Computed values

NbTa2Fe3 (P4/mmm)
functional: r²SCAN
net moment: 0.51 μB per atom

EuAgAl3 (I4mm, tetragonal)
functional: PBEsol
net moment: 1.37 μB per atom

Fe2B (I4/mcm), +2.4% biaxial strain in the (001) plane
functional: r2SCAN+rVV10
net moment: 1.57 μB per atom
measured: unstrained Fe2B (I4/mcm): saturation moment per atom 1.27 μB (extrapolated to 0 K)

TiMnCo2 (P4/mmm, tetragonal)
functional: LDA (VWN)
net moment: 1.15 μB per atom

Co3B2 (Imma)
functional: PBEsol
net moment: 0.05 μB per atom

ScIrCoGe (F-43m, cubic)
functional: r2SCAN+rVV10
net moment: 0.26 μB per atom

MgNdNi2P2 (P-3m1, trigonal)
functional: HSE12s
net moment: 0.50 μB per atom

Na2UBr6 (Fm-3m, cubic)
functional: r²SCAN
net moment: 0.22 μB per atom